Simulation summary

When P substituting for Si paired with a missing C atom in 3C-silicon carbide (3C polytype, charge 0, spin 1/2, about Cs symmetry, nucleus: Si with 3 C at 1.88 to 1.98 Å, 3.03 Å from the atom with the most spin, mean of 2 alike) is calculated with DD-PBE0 on HSE06 geometries (remark: the isotropic part lacks core polarization), the ²⁹Si isotropic hf coupling (Axx + Ayy + Azz)/3 is -16.9 MHz and the ²⁹Si anisotropic hyperfine parameter b (with A∥ = a + 2b) is -5.61 MHz.

When substitutional Sn paired with interstitial Cr in diamond cubic silicon (charge +1, spin 5/2, about C2v symmetry, nucleus: Si with 4 Si at 2.33 to 2.42 Å and 1 Cr at 2.48 Å, 2.48 Å from the atom with the most spin, mean of 2 alike) is calculated with HSE (remark: the isotropic part lacks core polarization), the ²⁹Si isotropic hf coupling (Axx + Ayy + Azz)/3 is 7.91 MHz and the ²⁹Si anisotropic hyperfine parameter b (with A∥ = a + 2b) is 0.65 MHz.